Computed values

hexagonal In2CN2O2 [P6_3/mmc, #194]
functional: PBEsol
remark: doubtful
directional harmonic mean hole mass ⟨1/m_h*⟩⁻¹: 1.343 m0